DFT results

Q: What does r2SCAN give for a freestanding 1.86 nm thick membrane with (111) surface orientation, made of NiSi₂ in Fm-3m, no. 225 (18 atomic layers, both faces Si-terminated and cut 0.78 Å above the next Ni layer, 300 K, current along [10-1]) (remark: not checked against measurements)?
A: The ballistic-limit G/W is 11.4 G₀/nm, the ballistic conductance per unit cross-sectional area is 0.473 ×10¹⁵ S/m², the ballistic conductance per unit area normalised by its bulk value is 0.858 and the conductivity relative to bulk at the same constant relaxation time is 0.675.

Task: estimate the HSE06 result for P on Al's site in wurtzite AlN in P63mc (charge -3, spin 1/2, about C1 symmetry, nucleus: Al with 4 N at 1.85 to 1.90 Å, 5.64 Å from the atom with the most spin) (remark: this charge is never the stable one).
Answer: ²⁷Al quadrupolar coupling constant 3.27 MHz, electric field gradient asymmetry parameter 0.82, local spin population from Voronoi analysis 0.003 electrons, l = 0 projected spin population in the atom's PAW sphere 0.001 electrons and l = 1 component of the spin population in the atom's PAW sphere 0.001 electrons

Task: estimate the a collision-limit estimate on ωB97M(2)//PBE0-D3(BJ) result for the gas-phase reaction CH3Cl → CH3 + Cl (remark: not checked against measurements).
Answer: maximum possible log10 k∞ at 200 °C, k∞ in s⁻¹ -22.0, maximum possible log10 k∞ at 300 °C, k∞ in s⁻¹ -15.3 and maximum possible log10 k∞ at 400 °C, k∞ in s⁻¹ -10.5

Q: What does r2SCAN+rVV10 give for one Cu atom on a free-standing octahedral (1T) TiS₂ monolayer missing one S atom from the upper face and a nearest S atom from the lower face (at the transition state for passing through)?
A: The sheet deformation energy is 0.90 eV.

Task: estimate the PBEsol result for ruthenium at an interstitial site (Ruᵢ) in polar orthorhombic HfO₂ in Pca2₁, no. 29 (in the lowest form on its migration path) (remark: a rival form or path lies close; not checked against measurements).
Answer: relaxation volume (charge state +1, electron reservoir at the VBM) 15.2 Å3 and relaxation volume for q = +1, EF at the CBM 17.0 Å3

Q: What does ωB97X-D3(BJ) give for gaseous GeS⁻ (doublet, anion of: germanium monosulfide)?
A: The internuclear separation R(Ge–S) is 2.099 Å.

Task: estimate the optB88-vdW//r2SCAN+rVV10 result for the reaction [C5H6O2]H* + Ru(dmpd)2 → [C5H6O2]Ru(dmpd)* + Hdmpd (Ru(dmpd)2 = bis(2,4-dimethylpentadienyl)ruthenium) at a full inhibitor layer of acetylacetone (enol) (bound by Hacac → C5H7O2* + ½ H2; 2.5 per nm²) on bare Ru(0001) surface (1.57 nm² cell) (remark: not checked against measurements).
Answer: ΔE‡ relative to the separated reactants 0.98 eV, surface reaction barrier starting from the adsorbed state 1.99 eV, energy change of reaction from isolated reactants to adsorbed products 0.11 eV and reaction energy between isolated reactants and isolated products 0.30 eV

Q: What does HSE06 + one-dimensional multiphonon theory give for Al on Si's site next to a vacancy of Si in diamond cubic Si in Fd-3m (net spin 1 μB at charge 0 and 2 μB at charge -1) (remark: the spin is unsure; other routes probably dominate; such values missed their lab check badly, and real capture can be far faster)?
A: The direct multiphonon-emission cross section for conduction-band electron capture at room temperature, q = 0 is 2.1e-23 cm², the direct multiphonon-emission cross section for conduction-band electron capture at 450 K, q = 0 is 4.1e-21 cm², the electron capture coefficient Cn at room temperature by direct multiphonon capture, initial charge state 0 is 4.4e-16 cm³/s and the Eσ for electron capture near 300 K, initial charge state q = 0 is 0.37 eV.